Calculated properties

According to RPBE//rev-vdW-DF2, the reaction Ru(MeCp)2* → Ru(MeCp)* + (MeCp)* on Ru(0001) precovered with 7.5 CO per nm² (slab area 1.59 × 10⁻¹⁴ cm² per cell) (remark: the reactant is unbound in this method, so this means little) has an activation barrier from the adsorbed reactant of 1.36 eV.
At the RPBE//rev-vdW-DF2 level, the reaction Mo(PhEt)2* → Mo(PhEt)* + PhEt* on Mo(321) precovered with 5.4 CO per nm² (1.67 nm² cell, PhEt: ethylbenzene) (remark: an adsorbate's ring lies on the surface, and has nearly left its metal) shows an activation barrier from the adsorbed reactant of 0.49 eV.